Calculated properties

Calculations on the reaction H* → H(g) (desorption of a radical) at a surface C atom on H-covered 4H-SiC(000-1) (0.98 nm² cell) with r2SCAN+rVV10 (remark: not checked against measurements) yield an E_des of 4.40 eV.

With rev-vdW-DF2//r2SCAN+rVV10, we obtain for the reaction CH3* → CH3(g) (desorption of a radical) at a surface Al atom on otherwise clean (110)-oriented AlAs surface (an adjacent As free of adsorbates, cell area 1.36 nm²) (remark: not checked against measurements) an E_des of 1.59 eV.

Calculations on the reaction H* → H(g) (desorption of a radical) at a surface In atom on otherwise clean (110)-oriented InP surface (an adjacent P free of adsorbates, cell area 1.47 nm²) with HSE06-D3(BJ)//r2SCAN+rVV10 (remark: not checked against measurements) yield an E_des of 1.23 eV.

With HSE06-D3(BJ)//r2SCAN+rVV10, we obtain for the reaction Cl* → Cl(g) (desorption of a radical) at a surface Si atom on 4H-SiC(11-20) that is otherwise covered with H (H* on an C next to the site, 1.07 nm² cell) (remark: not checked against measurements) an E_des of 4.95 eV.

With rev-vdW-DF2//r2SCAN+rVV10, we obtain for the reaction H* → H(g) (desorption of a radical) at a surface Ga atom on otherwise clean (110)-oriented GaAs surface (an adjacent As free of adsorbates, cell area 1.35 nm²) (remark: not checked against measurements) an E_des of 1.67 eV.

Calculations on the reaction Cl* → Cl(g) (desorption of a radical) at a surface Al atom on otherwise H-covered AlN(0001)-(2×2) N-adatom surface (surface cell area 1.00 nm²) with RPBE//r2SCAN+rVV10 (remark: not checked against measurements) yield an E_des of 5.02 eV.

With r2SCAN+rVV10, we obtain for the reaction C2H5* → C2H5(g) (desorption of a radical) at a surface Ga atom on GaN(0001) surface with spectator H adatoms away from the reaction site (θ_H = 0.75 ML, neighbouring Ga site occupied by H, cell area 1.05 nm²) (remark: not checked against measurements) an E_des of 3.18 eV.

With rev-vdW-DF2//r2SCAN+rVV10, we obtain for the reaction Cl* → Cl(g) (desorption of a radical) at a surface As adatom on otherwise clean GaAs(111)B-2×2 (an adjacent As free of adsorbates, cell area 1.66 nm²) (remark: not checked against measurements) an E_des of 1.64 eV.

Calculations on the reaction CH3* → CH3(g) (desorption of a radical) at a surface C atom on otherwise H-covered diamond(001)-2×1 (H* on an C next to the site, 1.01 nm² cell) with HSE06-D3(BJ)//r2SCAN+rVV10 (remark: not checked against measurements) yield an E_des of 4.02 eV.

With r2SCAN+rVV10, we obtain for the reaction CH3* → CH3(g) (desorption of a radical) at a surface Ga atom on otherwise clean mixed-dimer GaP(001)-(2×4) surface (an adjacent P free of adsorbates, cell area 2.36 nm²) (remark: not checked against measurements) an E_des of 1.36 eV.

With RPBE//r2SCAN+rVV10, we obtain for the reaction H* → H(g) (desorption of a radical) at a surface P atom on H-passivated In0.5Ga0.5P(001) with a 2×2 reconstruction (dimers with one H each, 1.28 nm² simulation cell) (remark: not checked against measurements; one random arrangement of the alloy) an E_des of 3.18 eV.

With RPBE//r2SCAN+rVV10, we obtain for the reaction C2H5* → C2H5(g) (desorption of a radical) at a surface N adatom on otherwise H-covered AlN(0001)-(2×2) N-adatom surface (H* on an Al next to the site, 1.00 nm² cell) (remark: not checked against measurements) an E_des of 3.46 eV.